Computed values

crystal  symmetry  system  method  remark  result
Ca-doped InAs (F-43m, 2.8×10²⁰ cm⁻³, 1.56% of In sites substituted)  -  periodic impurity array (q = 0), undoped r2SCAN+rVV10 latt. params., w/o SOC  TASK on r2SCAN geometries  not checked against measurements  Fermi level penetration into the valence band (rigid bands of the pure host, same hole density) 0.119 eV; DOS at the Fermi level in the rigid-band approximation (undoped host, same hole density) 3.6e+21 per eV per cm³
isolated Sn adatom on a 1T-PtSe2 monolayer  -  -  transition-state theory on r2SCAN+rVV10  this method missed its lab check on barriers; relaxed in another spin state, of nearly the same energy; may depend on the cell and k-mesh; only a scale, as the barrier is under 3 kT  surface-diffusion hop rate per path, lowest-barrier direction, 100 °C 1.2e+11 s⁻¹; surface-diffusion hop rate per path, lowest-barrier direction, 250 °C 2.7e+11 s⁻¹; surface-diffusion hop rate per path, lowest-barrier direction, 400 °C 4.1e+11 s⁻¹
the reaction HfCp(NH)Cl* → Hf(NH)Cl* + (Cp)* on Hf/N-terminated HfN(100)  -  -  rev-vdW-DF2  the barrier may be too low, as DFT didn't follow the whole path; a much lower path may exist; DFT didn't follow the whole path  Hf–C distance in the transition state, breaking bond 2.87 Å; ν_imag of the transition state (magnitude, slab frozen) 51 cm^-1; net Bader charge on the adsorbate in the activated complex -0.98 e; zero-point energy correction to the forward activation energy -0.07 eV
α-Ga2O3 (R-3c) doped with Mo on 6.25% of the Ga sites (2.6×10²¹ cm⁻³)  -  neutral dopants in a periodic supercell, undoped r2SCAN lattice parameters, without SOC  r2SCAN meta-GGA  not checked against measurements  average energy of the spin-majority Mo d-derived level within the conduction band, referenced to the valence-band maximum 6.91 eV; onset of the majority-spin Mo d-derived states in the conduction band above the VBM 6.58 eV; upper band edge of the majority-channel Mo d states in the conduction band relative to the VBM 7.28 eV; occupancy of the Mo d level in the conduction band, majority spin 0.0 %; share on Mo of the majority-spin Mo d level in the conduction band 41 %
the gas-phase oxidative addition Ru(Me-amd)2(CO) + CH3OH → RuH(Me-amd)2(CH3O)(CO)  -  Me-amd: N,N'-dimethylacetamidinate  PW6B95-D3(BJ)//ωB97X-D3(BJ)  the same calculation in ωB97M-V missed its lab check on activation energies; part of the path wasn't followed, so the barrier may be higher  activation enthalpy at 298 K relative to the separated reactants on the singlet surface 78.3 kJ mol⁻¹
amorphous Ga-Zn oxide (Ga:Zn = 5:1)  -  O atom (bonded to 2 Ga and 1 Zn; 3.14 Å from the defect) at interstitial H (charge -1; as a hydroxyl; nearest metals Ga at 2.4 Å, Ga at 2.5 Å, Ga at 2.5 Å, Ga at 2.6 Å and Zn at 2.6 Å)  r2SCAN meta-GGA  not checked against measurements; a learned potential made the glass; metals trap two of the electrons; includes a lasting rearrangement of the glass; without the cell's charged background, about 0.2 eV higher per unit of positive charge; with the core hole its sign may differ  O 1s XPS binding energy shift (initial-state approximation) referenced to the mean of all O sites in the defect-free film -0.41 eV; initial-state oxygen 1s core-electron binding energy minus that of the same atom without the defect 0.02 eV
pristine iridium (111) substrate  -  Si atom (bonded to 3 H, and to Ir of the surface) of intact adsorbed SiH3, adsorbed at a surface density of 0.98 × 10¹⁴ per cm²  r2SCAN on r2SCAN+rVV10 geometries  at best metastable, as a reacted form is lower  Bader effective charge of silicon in the ground state 2.37 e; QTAIM charge of Si in the presence of the core hole, including the hole's charge 1.25 e; adsorbate Bader electron gain in the core-hole state (overstates charge transfer) 1.08
hydroxylated cubic bixbyite In2O3(111) (3.4 bridging OH/nm²)  -  surface In atom (bonded to 5 O, and to O of the adsorbate; 1.3 Å below the adsorbate-free surface's top heavy atom) beside reacted acetylacetone (enol) (split into C5H7O2 (on In) and H (on O)), adsorbed at a surface density of 0.56 × 10¹⁴ per cm²  r2SCAN ΔSCF on r2SCAN+rVV10 geometries  other products may be lower  ΔBE(In 3d5/2) vs. the substrate peak 0.49 eV; initial-state part of BE(In 3d5/2) − BE(substrate In 3d5/2) 0.40 eV; ΔBE_final(In 3d5/2) vs. substrate peak 0.09 eV
amorphous In-Zn oxide (In:Zn = 5:1)  -  O atom (bonded to 4 In; 2.97 Å from the defect) at an O vacancy holding one H (charge +1; as H on metal; the missing O was bonded to 3 In and 1 Zn; nearest metals In at 1.8 Å, In at 2.0 Å, Zn at 2.2 Å, In at 2.4 Å and In at 3.4 Å)  r2SCAN meta-GGA  such values missed their lab check; a learned potential made the glass; includes a lasting rearrangement of the glass  C_Q(¹⁷O) -2.73 MHz; ηQ 0.52
bare W(110)  -  ordered monolayer of the thiol C18H38S (R-SH → RS* + ½ H2, R = octadecyl), 4.04 molecules per nm², 2 per cell  rev-vdW-DF2  this kind of calculation missed its lab check; such changes were mostly too negative  work function change upon coating -2.18 eV
C on O's site with added H near the interface of amorphous SiO2 on amorphous InGaZnO4 (model 2)  -  1.7 Å into the amorphous SiO2 from interface 1  r2SCAN meta-GGA  one site in one model; includes a wider rearrangement of the stack; an unsure charge correction; the passivant doesn't stay bonded at the defect; a nearby site is lower; a lower state of another sort isn't counted; not checked against measurements  E_bind (> 0 if bound) relative to interstitial H 5.0 Å into amorphous SiO2, EF at VBM (a-InGaZnO4) -0.35 eV
Mg3CdTe4  P-43m  Cl on Te's site, an ordered alloy  r2SCAN+rVV10  this charge state isn't settled  Bader charge on Cl for defect charge state q = +1 -0.94 e; Bader charge on Cl for defect charge state q = -1 -0.97 e
the reaction CH2CHCO* + O* → CHCHCO* + OH* on Ni(111)  -  -  rev-vdW-DF2  not checked against measurements  ΔE of reaction with adsorbates at infinite separation 0.06 eV
gas-phase ligand exchange Ti(N(CH3)2)4 + AlI3 → Ti(N(CH3)2)3I + Al(N(CH3)2)I2  -  -  PBE0-D3(BJ)//ωB97X-D3(BJ)  not checked against measurements  heat of reaction ΔH at 298 K -60.2 kJ mol⁻¹
hydroxylated α-Al2O3(1-102), with 4.1 terminal OH and 4.1 bridging OH per nm², after replacing 5.8 OH per nm² by Cl  -  1.22 nm² surface cell  HSE06//r2SCAN+rVV10  a rebuilt layer, which a real surface needn't reach; the starting surface has a lower form  vacuum level shift relative to the unmodified surface, referenced to the electrostatic potential deep in the slab 1.64 eV
single Rh impurity atom in densified SiO2 glass  -  charge: +1, configurational average over supercells  DD-PBE0 on r2SCAN geometries  not checked against measurements; the glass is a bond-switching model  diffusion barrier for 10 Å of travel starting at the global-minimum site 1.00 eV
TiO2(001) (anatase, initially bare) after HF adsorption to a surface coverage of 5.5 per square nanometer  -  1.28 nm² surface cell  r2SCAN+rVV10  a rebuilt layer, which a real surface needn't reach; the starting surface has a lower form  initial-state mean Bader charge of the surface titanium atoms that go on to bond 1 added F 2.29 e; mean Bader charge of surface Ti bonded to 1 added F, after modification 2.37 e; average initial length of the Ti–O back bonds left unbroken by the modification, for surface Ti atoms that bond to 1 added F 1.944 Å; final mean length of surviving Ti–O back bonds at surface Ti coordinated by 1 added F 1.933 Å
Ti substituting for Al at the Σ5 (210)[001] symmetric tilt grain boundary in CsCl-type RuAl  -  0.84 solute atoms per nm²  PBEsol + Landauer transport  the same calculation in r2SCAN missed its lab check on pure metals' clean boundaries; the solute hardly binds there; the solute's site lies off the boundary plane; may not be converged  segregation-induced change in GB specific resistance 0.040 fΩ m²; specific resistance 1.73 fΩ m²; mean electron reflection probability 69.9 %; specific Landauer conductance (per unit area) 0.4029 ×10¹⁵ S/m²
clean TiN(100)  -  surface Ti atom (bonded to 5 N, and to O of the adsorbate; 0.2 Å above the adsorbate-free surface's top heavy atom) beside the adsorbed product of the step H2O → OH* + H* (H2O dissociates at a bond to H), adsorbed at a surface density of 0.86 × 10¹⁴ per cm²  r2SCAN ΔSCF on r2SCAN+rVV10 geometries  its lab check passed, but had no case like this; the product may have lower forms  ΔBE(Ti 2p3/2) vs. the substrate peak 0.87 eV; initial-state part of BE(Ti 2p3/2) − BE(substrate Ti 2p3/2) 0.70 eV; ΔBE_final(Ti 2p3/2) vs. substrate peak 0.17 eV
amorphous Ni3Al  -  melt-quenched, begun with parallel moments  r2SCAN on PBEsol geometries  this functional tends to overestimate metals' moments; a learned potential made the glass  density of states at the Fermi level 0.85 states/(eV atom); energy above the Pm-3m crystal 0.198 eV/atom
the reaction SiI3CH3* → SiI2CH3* + I* on Si-terminated HfSi(210) (axes b < c < a)  -  -  r2SCAN+rVV10//rev-vdW-DF2  the same calculation in rev-vdW-DF2 missed its lab check; it probably has a faster way to split; no saddle was found on the path; the top lies below the separated reactants or products  top of the proposed energy profile, with the gas-phase reactant as the zero of energy -2.41 eV
monoclinic ZrO2  P21/c  Si on Zr's site next to Y on Zr's site, charge 0, spin 1/2, about C1 symmetry, nucleus: O with 3 Zr at 2.12 to 2.27 Å and 1 O at 2.18 Å, with the most spin  HSE06 hybrid DFT  a lower, rearranged state exists  ¹⁷O isotropic hyperfine coupling constant -38.5 MHz; anisotropic ¹⁷O hyperfine coupling constant b (A∥ = a + 2b) -98.4 MHz; nuclear quadrupole coupling constant of ¹⁷O -10.1 MHz; quadrupolar asymmetry parameter ηQ 0.11; ∫(ρ↑ − ρ↓) dV over the atom's Voronoi cell 0.624 electrons; Ns↑ − Ns↓ in the atom's PAW sphere 0.009 electrons
Ti substituting for Ni at the Σ11 (113)[1-10] symmetric tilt grain boundary in fluorite NiSi2  -  one solute atom per 0.72 nm²  DFT (PBEsol)  not checked against measurements  segregation energy from its most stable form, off the lattice sites beside an empty Ni site, in bulk NiSi2 (negative if bound) (most stable site) -0.84 eV
4H-carborundum  P6_3mc  Al-H pair (Al_Si–H_i), at a cubic (k) Si lattice site, total spin moment 1 μB in the -1 charge state and 0 μB in the -2 charge state  HSE06 hybrid DFT  one charge is never the lowest (negative U); the pair isn't bound at some charges; from an extrapolated curve; such barriers missed their lab check, and real ones can be far lower  ΔEb for hole capture, q = -2 (classical, from potential energy curves along the configuration coordinate) 0.64 eV